[transition-state theory on optB88-vdW//r2SCAN+rVV10] Cu(111) (clean surface), reaction Ru(tmm)(CO)3 → Ru(tmm)(CO)2* + CO* (Ru(tmm)(CO)3 = tricarbonyl(trimethylenemethane)ruthenium) at a full inhibitor layer of CF3COOH (bound by CF3COOH → C2O2F3* + ½ H2; 6.1 per nm²), A = 1.48 nm², P = 10 Pa (remark: not checked against measurements; a surface atom is drawn up, over an unknown barrier; an unconfirmed saddle; with estimated vibrations): log10 k_fwd (k_fwd in s⁻¹, adsorbed reactant) at 250 °C = -4.9
[optB88-vdW//r2SCAN+rVV10] amorphous HfO2 with 6.7 F per nm², reaction HfCl4 → HfCl3* + Cl*, 1.19 nm² cell (remark: not checked against measurements; one patch of a glass that a learned potential made; the slab has a lower form): reaction energy from the separated reactants to the adsorbed products = -1.71 eV
[r2SCAN+rVV10] Ru(0001) (clean surface), reaction Ru(tmm)(CO)3 → Ru(tmm)(CO)2* + CO* (Ru(tmm)(CO)3 = tricarbonyl(trimethylenemethane)ruthenium) at a full inhibitor layer of benzoic acid (bound by PhCOOH → C7H5O2* + ½ H2; 1.9 per nm²), surface cell area 1.57 nm² (remark: the inhibitors move aside, over an unknown barrier): partial charge of the reacting C atom at the transition state from Bader analysis = 0.72 e
[optB88-vdW//r2SCAN+rVV10] W(110) (clean surface), reaction Mo(NMe2)4 → Mo(NMe2)3* + NMe2* (Mo(NMe2)4 = tetrakis(dimethylamido)molybdenum) at a full inhibitor layer of aniline (bound by aniline → C6H6N* + ½ H2; 2.7 per nm²), surface cell area 1.48 nm² (remark: not checked against measurements; from a constrained structure, not a true saddle; its electronic state is in doubt): transition-state level, with the zero of energy at the separated reactants = 3.21 eV, activation barrier from the adsorbed state = 4.20 eV, inhibitor-induced shift in transition-state energy (inhibited minus uninhibited surface, each at its best site) = 7.37 eV
[rev-vdW-DF2//r2SCAN+rVV10] pristine TiN(100), reaction Mo(CO)6 → Mo(CO)5* + CO* at a full inhibitor layer of butylphosphonic acid (bound by BuPO3H2 → PC4H10O3* + ½ H2; 5.6 per nm²), surface cell area 1.78 nm² (remark: not checked against measurements; a surface atom is drawn up, over an unknown barrier; from a constrained structure, not a true saddle; its electronic state is in doubt): transition-state level, with the zero of energy at the separated reactants = 8.91 eV, activation barrier from the adsorbed state = 9.15 eV, inhibitor-induced shift in transition-state energy (inhibited minus uninhibited surface, each at its best site) = 9.48 eV
[transition-state theory on r2SCAN+rVV10] dried amorphous SiO2, with strained, exposed Si and 1.4 free OH per nm², reaction Mo(PhEt)2 → Mo(PhEt)* + PhEt (with further changes of bonds; Mo(PhEt)2 = bis(ethylbenzene)molybdenum), 1.45 nm² cell, gas at 10 Pa (remark: this method missed its lab check on sticking probabilities; a lower path may exist; a spin crossing wasn't calculated; one patch of a glass that a learned potential made; other bonds change too; the path was followed in a higher electronic state; the saddle may be that of another motion; the slab has a lower form): log10(r_net / s⁻¹) per site at 150 °C, competing reactions neglected = -3.9, log10(r_net / s⁻¹) per site at 250 °C, competing reactions neglected = -3.4, log10(r_net / s⁻¹) per site at 350 °C, competing reactions neglected = -3.1, log10(r_net / s⁻¹) per site at 450 °C, competing reactions neglected = -2.8
[transition-state theory on r2SCAN+rVV10] β-Si3N4(0001) surface terminated with 6.0 Si-H and 6.0 NH groups per nm², reaction N-H* + Ru(EtCp)2 → N-Ru(EtCp)* + EtCpH (Ru(EtCp)2 = bis(ethylcyclopentadienyl)ruthenium), A = 1.50 nm², P = 10 Pa (remark: this method missed its lab check on sticking probabilities; with estimated vibrations): base-10 logarithm of the Arrhenius A factor for reaction from the adsorbed precursor state in s⁻¹ at 250 °C = 12.6, log10 k_fwd (k_fwd in s⁻¹, adsorbed reactant) at 250 °C = -16.5